Sc6SiTe2 [Pnma]
functional: r2SCAN
mean Bader charge (Sc): 0.97 e
mean Bader charge (Si): -2.57 e
mean Bader charge (Te): -1.64 e

AlBa3S4Cl [Pnma]
functional: r²SCAN+rVV10
distance to the next valence band: 0.00 eV

TbPbKCl6 [P-31c]
functional: r²SCAN+rVV10
energy of formation: -2.19 eV/atom

PtLa5Te4 [I4/mmm]
functional: r²SCAN+rVV10
states at the Fermi level: 0.75 per eV per atom